First-principles data

- amorphous InZnO_x (In/Zn = 5/1), O atom (of a hydroxyl; neighbours Zn at 1.97 Å (which has 5 O), In at 2.18 Å (5 O); H at 0.974 Å; 0.97 Å from the defect) at interstitial H (charge -1; as a hydroxyl; nearest metals Zn at 2.5 Å, In at 2.6 Å, In at 2.6 Å, In at 2.7 Å and In at 3.1 Å): HSE06 ΔSCF on r²SCAN geometries (remark: a learned potential made the glass; it may ionize in a larger cell; metals trap two of the electrons, and in HSE06 such forms are almost never as stable as charge +1; includes a lasting rearrangement of the glass; without the cell's charged background, about 0.2 eV higher per unit of positive charge) O 1s core-level shift (CLS) from the mean O binding energy in the pristine film 0.64 eV
- β-gallium sesquioxide, zirconium–lithium complex (Zr$_\text{Ga}$–Li$_\text{Ga}$), charge -1, on the Ga site with 6 O at 1.94 to 2.07 Å, atom: O with 1 Ga at 1.81 Å, 1 Zr at 1.94 Å and 1 Li at 2.14 Å, 1.9 Å from the defect: PBEsol ΔSCF on r²SCAN geometries (remark: such values missed their lab check) oxygen 1s core-electron binding energy minus its value at the same site in the defect-free lattice -0.71 eV, O 1s core-level binding energy shift relative to the average over O sites in the perfect crystal -0.93 eV
- GeO$_{2}$-on-germanium system with (001) substrate orientation, O atom (bonded to 2 Ge at 1.74 to 1.76 Å with an angle of 128°; 4.2 Å from the defect's centre; at the interface) at a Ge dangling bond (backed by three Ge) (charge 0; spin moment 1 μB; 1.4 Å into the Ge from the interface) in a stack: r²SCAN ΔSCF on HSE06 geometries (remark: atoms' shifts narrowly missed their lab check; one small model of the interface; the mean of any spin-split line) O 1s binding energy shift relative to the average inside the defect-free amorphous GeO$_{2}$ -0.72 eV
- a-HfO$_{2}$ on monolayer WSe$_{2}$, O atom (bonded to 2 Hf at 1.96 to 2.00 Å with an angle of 107°; 3.9 Å from the defect's centre; 0.8 Å into the amorphous HfO2 from the interface) at a Se vacancy with added 2 H (charge 0; 2.0 Å into the monolayer WSe2 from the interface) in a stack: r²SCAN ΔSCF on HSE06+D3(BJ) geometries (remark: atoms' shifts narrowly missed their lab check; one small model of the interface) O 1s BE shift vs. the same atom without the defect 0.13 eV